r²SCAN+rVV10 run on SiF₄ adsorbed at the bare (0001) face of α-Al₂O₃, coverage 0.73 per nm², intact (remark: partly dissociated, with a bond stretched by over 18%; a bond of the surface opens) finished: shortest bond from adsorbate F to surface Al = 1.76 Å, shortest bond from adsorbate Si to surface O = 1.66 Å, maximum change in Si–F bond length upon adsorption = 0.330 Å
r²SCAN+rVV10 run on WF₆ adsorbed on a bare AlN(101̄0) slab, coverage 1.08 per nm², intact (remark: partly dissociated, with a bond stretched by over 18%; at best metastable, as a reacted form is lower in r2SCAN+rVV10) finished: shortest bond from adsorbate F to surface Al = 1.76 Å, shortest bond from adsorbate W to surface N = 1.86 Å, maximum change in W–F bond length upon adsorption = 0.363 Å
rev-vdW-DF2 run on HF on Al/Ni-terminated NiAl(110) finished: shortest F–Al bond length between adsorbate and surface = 2.41 Å, d(F–H) in the adsorbate = 0.96 Å
rev-vdW-DF2 run on AlH(CH₃)₂F adspecies on the Al termination of Al₃Ta(110) finished: shortest F–Al bond length between adsorbate and surface = 1.86 Å, shortest H–Al bond length between adsorbate and surface = 1.73 Å, d(Al–C) in the adsorbate = 1.96 Å, d(Al–F) in the adsorbate = 1.83 Å, d(Al–H) in the adsorbate = 1.73 Å